Calculated properties

- defect chalcopyrite HgGa₂Se₄, +2% uniaxial strain parallel to [001]: DFT (PBEsol) hole eff. mass (directional harmonic avg.) 0.212 mₑ, energy relative to the unstrained structure 0.933 meV per atom, uniaxial stress σ (positive in tension) 0.632 GPa
- KRbCd₂Ir₂Cl₁₂ in C2: DFT (LDA) (remark: doubtful) hole eff. mass (directional harmonic avg.) 2.901 mₑ
- C₁₆H₁₂N₈Se₂ in P-1: mBJ (remark: doubtful) hole eff. mass (directional harmonic avg.) 5.865 mₑ
- Pb3WO6 in Fm-3m: DFT (r2SCAN) hole eff. mass (directional harmonic avg.) 0.307 mₑ
- Mg₄Ge₃Se₅Te₂ in R3m, (0001)-plane biaxial strain: -3%, cell clamped out of plane: DFT (r2SCAN) hole eff. mass (directional harmonic avg.) 0.689 mₑ, energy relative to the unstrained structure 20.36 meV per atom, average of the two in-plane principal stresses (tension taken as positive) -5.001 GPa
- CsKSnF₆ in P312: DFT (PBEsol) (remark: doubtful) hole eff. mass (directional harmonic avg.) 3.809 mₑ
- 2H-WTe₂, external pressure of 4 GPa: r²SCAN+rVV10 (remark: doubtful) hole eff. mass (directional harmonic avg.) 1.073 mₑ
- Li5PTe in P4/mmm, on the lattice of Li5PSe: WC hole eff. mass (directional harmonic avg.) 0.429 mₑ
- SrGaTaO₅ in C2/c, -0.75% uniaxial strain parallel to [010]: DFT (PBEsol) hole eff. mass (directional harmonic avg.) 2.530 mₑ, energy relative to the unstrained structure 0.518 meV per atom, uniaxial stress σ (positive in tension) -1.463 GPa
- Rb4CsI5 in Immm: DFT (PBEsol) hole eff. mass (directional harmonic avg.) 1.075 mₑ, Hill-averaged shear modulus G_H 5.05 GPa, VRH-averaged elastic modulus E 13.11 GPa, ν_H 0.297, polycrystalline longitudinal sound velocity 2.182 km s⁻¹
- Ne in Im-3m: rVV10 (remark: doubtful: two programs disagree under rVV10) hole eff. mass (directional harmonic avg.) 5.479 mₑ
- Cs2Cu2HfSe4 in C222: r²SCAN+rVV10 (remark: doubtful) hole eff. mass (directional harmonic avg.) 2.236 mₑ
- Ga₃Al₃P₄As₂ in P3m1: DFT (r2SCAN) hole eff. mass (directional harmonic avg.) 0.281 mₑ, Hill-averaged shear modulus G_H 51.59 GPa, VRH-averaged elastic modulus E 128.4 GPa, elastic constant C11 161.4 GPa, elastic constant C12 49.40 GPa
- MgSnS₃ in C2/c: TASK hole eff. mass (directional harmonic avg.) 1.365 mₑ
- BeMg₆Te₇ in R3: r²SCAN-L hole eff. mass (directional harmonic avg.) 0.462 mₑ
- Ga₄B₃P₇ in Imm2, constrained to the Al₄B₃P₇ lattice: DFT (r2SCAN) hole eff. mass (directional harmonic avg.) 0.253 mₑ
- CsICl₆ in R-3: TASK hole eff. mass (directional harmonic avg.) 2.363 mₑ, median energy of optical excitations 5.624 eV
- CuGaCl₄ in P-1: rev-vdW-DF2 (remark: doubtful) hole eff. mass (directional harmonic avg.) 3.212 mₑ
- Ca2BiInS5 in Cmc21, at 2 GPa: DFT (PBEsol) hole eff. mass (directional harmonic avg.) 0.645 mₑ
- SrCa₂Te₃ in P-3m1: DFT (r2SCAN) hole eff. mass (directional harmonic avg.) 0.360 mₑ, median energy of optical excitations 5.378 eV
- Pb₃ZrHf₂O₉ in Cm, constrained to the Pb₃ZrTi₂O₉ lattice: DFT (r2SCAN) hole eff. mass (directional harmonic avg.) 0.535 mₑ
- fcc Ar in Fm-3m: vdW-DF3-opt2 (remark: doubtful) hole eff. mass (directional harmonic avg.) 2.415 mₑ
- SnGe4Te5 in Cm, +2% uniaxial strain along [100]: DFT (LDA) hole eff. mass (directional harmonic avg.) 0.086 mₑ
- K2LiGaF6 in Fm-3m, at 7.5 GPa: GLLB-SC (remark: doubtful) hole eff. mass (directional harmonic avg.) 0.684 mₑ